Simulation summary

According to HISS, Cr4MnCaSe8 (space group F-43m, No. 216) has a cell volume per atom of 23 A^3/atom.